Computed values

Task: estimate the B3LYP-D4/C-PCM result for the second transition state in the aqueous cleavage of the Si-O bond of Si(OSiH3)2(NH2)-OSiH3 (a cluster model of silicon oxynitride) by H3PO4 (3 further explicit waters, etchant at 1 mol/L, associative path; at this point: Si-O forms).
Answer: length of the Si–O bond to the leaving group 1.683 angstrom, absolute value of the imaginary frequency 51 cm-1, incipient Si–O bond length 2.865 angstrom and angle between the incoming and leaving groups at the reaction center 74 degrees

Q: What does B3LYP-D4/C-PCM give for the second transition state in the aqueous cleavage of the Si-O bond of Si(OH)3-OSiH3 (a cluster model of SiO2) by OH⁻ (3 further explicit waters, etchant at 1 mol/L, associative path; at this point: Si-O breaks)?
A: The length of the Si–O bond to the leaving group is 2.270 angstrom and the absolute value of the imaginary frequency is 200 cm-1.

Task: estimate the B3LYP-D4/C-PCM result for the first intermediate in the aqueous cleavage of the Si-O bond of Si(OH)3-OAs(OH)2 (a cluster model of arsenic-doped oxide) by HF2⁻ (3 further explicit waters, etchant at 1 mol/L, associative path; at this point: adduct).
Answer: length of the Si–O bond to the leaving group 1.678 angstrom, length of the new Si-F bond 1.771 angstrom and entering group–reaction centre–leaving group bond angle 87 degrees

Task: estimate the B3LYP-D4/C-PCM result for the third transition state in the aqueous cleavage of the Si-O bond of Si(OSiH3)2(NH2)-OSiH3 (a cluster model of silicon oxynitride) by HF (3 further explicit waters, etchant at 1 mol/L, associative path; at this point: 3 H transfers).
Answer: length of the Si–O bond to the leaving group 1.747 angstrom and absolute value of the imaginary frequency 558 cm-1

Q: What does B3LYP-D4/C-PCM give for the third intermediate in the aqueous cleavage of the Si-O bond of SiF3-OGe(OH)3 (a cluster model of SiGe's oxide) by acid hydrolysis with H3O⁺ (3 further explicit waters, etchant at 1 mol/L, associative path; at this point: adduct)?
A: The length of the Si–O bond to the leaving group is 1.837 angstrom.

Task: estimate the B3LYP-D4/C-PCM result for the first intermediate in the aqueous cleavage of the Si-O bond of Si(OSiH3)2F-OSiH3 (a cluster model of SiO2) by H3PO4 with H3O⁺ (3 further explicit waters, etchant at 1 mol/L, its parts already together, associative path; at this point: adduct).
Answer: length of the Si–O bond to the leaving group 1.642 angstrom

Task: estimate the B3LYP-D4/C-PCM result for the second transition state in the aqueous cleavage of the Si-O bond of Si(OH)3-OSiH3 (a cluster model of SiO2) by two HF (3 further explicit waters, etchant at 1 mol/L, its parts already together, associative path; at this point: 3 H transfers).
Answer: length of the Si–O bond to the leaving group 1.857 angstrom and absolute value of the imaginary frequency 521 cm-1

Q: What does ωB97X-D3(BJ) give for the transition state of the gas-phase reaction CH3C(O)OH + Si(NH2)(OSiH3)3 → NH3 + Si(OSiH3)3(OC(O)(CH3)) (singlet path; second reactant: a molecular model of an amino group on oxide; surface modeled: silicon oxynitride)?
A: The d(Si–O) of the forming bond is 2.39 angstrom and the BO_Mayer(Si–O) of the forming bond is 0.21.

Q: What does B3LYP-D4/C-PCM give for the second intermediate in the aqueous cleavage of the Si-O bond of SiH3-OH by HF2⁻ (3 further explicit waters, etchant at 1 mol/L, associative path; at this point: adduct)?
A: The length of the Si–O bond to the leaving group is 2.044 angstrom, the length of the new Si-F bond is 1.717 angstrom and the entering group–reaction centre–leaving group bond angle is 178 degrees.

Q: What does B3LYP-D4/C-PCM give for the intermediate in the aqueous cleavage of the Si-O bond of Si(OSiH3)3-OH (a cluster model of SiO2) by acid hydrolysis with H3O⁺ (3 further explicit waters, etchant at 1 mol/L, associative path; at this point: adduct)?
A: The length of the Si–O bond to the leaving group is 1.821 angstrom.

Q: What does B3LYP-D4/C-PCM give for the second transition state in the aqueous cleavage of the Si-O bond of Si(OSiH3)(OH)2-OSiH3 (a cluster model of SiO2) by NH2OH (by its O) (3 further explicit waters, etchant at 1 mol/L, associative path; at this point: Si-O breaks)?
A: The length of the Si–O bond to the leaving group is 2.346 angstrom and the absolute value of the imaginary frequency is 202 cm-1.

Task: estimate the B3LYP-D4/C-PCM result for the third intermediate in the aqueous cleavage of the Si-O bond of Si(OSiH3)F2-OSiH3 (a cluster model of SiO2) by F⁻ with NH4⁺ (3 further explicit waters, etchant at 1 mol/L, its parts already together, associative path; at this point: adduct).
Answer: length of the Si–O bond to the leaving group 1.742 angstrom

Task: estimate the ωB97X-D3(BJ) result for the gas-phase reaction Si(CH3)3(OCH3) + Si(OH)(OSiH3)3 → Si(OH)(CH3)3 + Si(OCH3)(OSiH3)3 (second reactant: a molecular model of a lone silanol; surface modeled: silica).
Answer: r_Si–O (new bond in product 1) 1.66 angstrom, MBO of the newly formed Si–O bond in product 1 1.19, Hirshfeld charge of Si in the first product 0.44 e, length of the new silicon–oxygen bond in the second reaction product 1.62 angstrom, MBO of the newly formed Si–O bond in product 2 1.24 and partial atomic charge (Hirshfeld) of the reaction-center Si in product 2 0.60 e

Task: estimate the ωB97X-D3(BJ) result for the entrance-channel complex of the gas-phase Si(CH₃)₃(OCH₃) + HOSiH₂OSiH₂OH → Si(CH₃)₃(OSiH₂OSiH₂OH) + CH₃OH reaction (singlet; path: proton relay through the neighboring OH; second reactant: a molecular model of a pair of neighbouring silanols; surface modeled: silica).
Answer: scissile Si–O bond distance 1.69 angstrom, MBO(Si–O) for the bond broken during the reaction 0.90, scissile H–O bond distance 0.97 angstrom, Si–O distance (bond formed in the reaction) 3.56 angstrom, Mayer bond index of the Si-O bond that the reaction creates 0.04 and hydrogen–oxygen distance of the shorter bond formed during the reaction 1.84 angstrom

Q: What does B3LYP-D4/C-PCM give for the intermediate in the aqueous cleavage of the Si-O bond of Si(OH)3-OSiH3 (a cluster model of SiO2) by HCl (3 further explicit waters, etchant at 1 mol/L, its parts already together, associative path; at this point: adduct) (remark: a structure keeps a stray imaginary mode)?
A: The length of the Si–O bond to the leaving group is 1.839 angstrom, the length of the new Si-Cl bond is 2.315 angstrom and the entering group–reaction centre–leaving group bond angle is 178 degrees.

Q: What does B3LYP-D4/C-PCM give for Si(OH)₃-OPO(OH)₂ in water (prior to attack on the bond marked by the dash)?
A: The length of the Si–O bond to the leaving group is 1.662 angstrom.